Computed values

| crystal | symmetry | theory | remark | bulk modulus B [GPa] |
|---|---|---|---|---|
| ordered ZrMoSi0.5Ge0.5 | P21/m | MACE-MPA-0 (machine-learned potential) | - | 183 |
| YScPd | Pnma | MACE-MPA-0 (machine-learned potential) | - | 69 |
| Na4MoN2S2 | P-1 | PET-MAD-S 1.6 (machine-learned potential) | - | 31 |
| Ti3InO | Cmcm | MACE-MPA-0 (machine-learned potential) | - | 128 |
| CuCoS2 | P21/m | DFT-r2SCAN | - | 110 |
| HfZrTi3N5 | R3m | MACE-MPA-0 (machine-learned potential) | - | 261 |
| La2YSbP | Pmc21 | PET-OMAD-S (machine-learned potential) | - | 60 |
| La2RuZn4 | P4/nmm | PET-OMat-S (machine-learned potential) | - | 74 |
| MgScNi | P-62m | optPBE-vdW | - | 78 |
| Ba2RhAgN | P4/mmm | DFT-HSE06 | - | 58 |
| AuGaTe2 | Ibam | PET-OMAD-S+D3(BJ) (machine-learned potential) | doubtful: it relaxed to a cell whose proportions differ from the given one's by over 8% | 39 |
| Sc5MoN6 | C2/m | PET-OMat-S (machine-learned potential) | - | 210 |